Computed values

At the r²SCAN with spin-orbit coupling in second variation level, the actinium manganese silicide AcMnSi (space group P4/nmm) shows a μ_orb of the most magnetic atom (r2SCAN) of -0.018 Bohr magnetons.
Experiment gives La2S3 (Pnma) a density of 4.93 g/cm³ (type A). Experiment gives La2S3 (phase not stated) a cohesive energy of 683.6 kcal/mol. According to r²SCAN+rVV10, lanthanum sesquisulfide (La2S3) (space group Pnma) has a calculated density of 4.98 g/cc and a cohesive energy (E_coh) of 6.08 eV per atom.
According to DFT-PBE, Ti2B2Sb (space group P-6m2) has a calculated density of 6.16 g/cc, a formation energy with respect to competing phases of 112 meV per atom, a cohesive energy (E_coh) of 5.87 eV per atom and a density of states at the Fermi level of 0.72 per eV per atom.
At the r²SCAN+U level, the lead lanthanum manganese oxide PbLa2MnO6 (space group Fm-3m) shows a formation enthalpy of -2.40 eV per atom.
According to the learned potential PET-MAD (on structures that it relaxed and DFT didn't), half-Heusler TiNiSi (ion: He, by: interstitial) has a MLIP-predicted E_m(He_i) of 2.84 eV and a ML-potential 3D percolation barrier for interstitial He migration of 2.84 eV.
According to DFT-r2SCAN, Sr3TeS2 (space group C2/m) has a calculated density of 4.08 g/cc, a formation energy with respect to competing phases of 48 meV per atom and a cohesive energy (E_coh) of 4.54 eV per atom.
According to r²SCAN+U, LiMnAlF6 (space group P312) has an atomic volume of 10.6 Å^3/atom.
According to DFT-r2SCAN, the titanium vanadium phosphide TiVP2 (space group Pnnm) has a maximum atomic magnetic moment μ_max of 1.45 Bohr magnetons, a saturation magnetisation μ_0M_s of 0.00 T, a Fermi-level spin polarization magnitude of 0.0 % and an energy by which FM order is favored over the best competing order of -79 meV per magnetic atom.
According to DFT-r2SCAN, the rubidium silver chromium oxide RbAgCrO4 (space group P1) has a calculated density of 4.24 g/cc, a formation energy with respect to competing phases of 26 meV per atom and a cohesive energy (E_coh) of 4.27 eV per atom.
According to r²SCAN+U, V2MoO6 (space group C2/m) has a total magnetic moment per atom of 0.44 Bohr magnetons per atom.
According to DFT-r2SCAN, the magnesium iron arsenide MgFeAs (space group Pnma) has a calculated density of 5.33 g/cc, a cohesive energy (E_coh) of 3.43 eV per atom and a density of states at the Fermi level of 0.387 per eV per atom.
According to DFT-r2SCAN, AsSeS (space group Fdd2) has a total magnetic moment per atom of 0.00 Bohr magnetons per atom.
According to r²SCAN+rVV10, Li6Ge2C6Te5 (space group R-3m) has a total magnetic moment per atom of 0.00 Bohr magnetons per atom.
According to DFT-r2SCAN, the lithium barium telluride Li4BaTe3 (space group Cmcm) has a total magnetic moment per atom of 0.00 Bohr magnetons per atom.
According to DFT-r2SCAN, the scandium iron aluminum silicide Sc4Fe2AlSi3 (space group Cm) has an atomic volume of 17.0 Å^3/atom.
According to DFT-r2SCAN, intermetallic Ba2Mg4PtHg3 (space group P4mm) has a formation enthalpy of -0.50 eV per atom.
At the DFT-r2SCAN level, RbLuTe2 (space group R-3m) shows a formation enthalpy of -1.57 eV per atom.
According to DFT-PBE, Heusler Ni2NbGa (space group Fm-3m) has a rigidity modulus of 40 GPa and a modulus of elasticity in tension of 112 GPa.
At the DFT-r2SCAN level, the nickel hafnium antimonide Ni2HfSb (space group P63/mmc) shows a formation enthalpy of -0.54 eV per atom.
In the lab, ZrB2 (P6/mmm) shows a shear modulus of 220 GPa (ceramic) and a Young's modulus of 503 GPa (hexagonal). At the DFT-r2SCAN level, AlB2-type zirconium diboride shows a rigidity modulus of 237.5 GPa and a modulus of elasticity in tension of 538 GPa.
At the BEEF-vdW level, MnScO2F (space group Cc) shows a total magnetic moment per atom of 0.00 Bohr magnetons per atom.
At the DFT-PBE level, intermetallic Rh2Ga (space group Cmmm) shows a formation enthalpy of -0.35 eV per atom.
According to r²SCAN+U, CrCl2F (space group Immm) has a calculated density of 2.96 g/cc and a formation energy with respect to competing phases of 18 meV per atom.
According to DFT-r2SCAN, the calcium manganese nitride CaMnN (space group P42/mmc) has a calculated density of 3.74 g/cc, a formation energy with respect to competing phases of 12 meV per atom, a cohesive energy (E_coh) of 4.17 eV per atom and a density of states at the Fermi level of 0.13 per eV per atom.
At the r²SCAN+U level, CsMnCl4 (space group R-3) shows a formation enthalpy of -1.64 eV per atom.
At the DD-r²SCANH with spin-orbit coupling level, NaScSe2 (space group P21/m) shows a DD-r2SCANH minimum direct gap minus fundamental gap of 0.06 eV.
According to diffusion Monte Carlo on cohesion (with LDA's fixed nodes, against r²SCAN+rVV10), paratellurite (tellurium dioxide) has a cohesive energy correction ΔE_coh from diffusion quantum Monte Carlo of -0.31 eV per atom.
According to r²SCAN+rVV10, the gallium tin selenide Ga2SnSe3 (space group P3m1) has a formation enthalpy of -0.57 eV per atom.
According to DFT (HSE06), Ni2ScSbO6 (space group R3) has an energy gap E_g of the HSE06 starting point for one-shot GW of 4.45 eV.
According to DFT-r2SCAN, lutetium oxybromide (LuOBr) (space group P4/nmm) has a formation enthalpy of -3.12 eV per atom.
According to r²SCAN+rVV10, MnCuP (space group F-43m) has a formation enthalpy of -0.38 eV per atom.
At the r²SCAN+rVV10 level, the lanthanum actinium iron oxide LaAcFe2O6 (space group R-3) shows a total magnetic moment per atom of 0.00 Bohr magnetons per atom.